Simulation summary

Within r2SCAN+D3(BJ), rhombohedral BiSbSe2S in R3m, no. 160 is found to have a hole effective mass m_h* harmonically averaged over directions of 0.293 m_0.